Calculated properties

Crystal	Symmetry	Functional	Lowest optical phonon at the zone centre (negative if imaginary) [cm⁻¹]
RuV7	#139	DFT (PBEsol)	161.2
NiRuWSi3	#160	MACE-MPA-0 (machine-learned potential)	74.33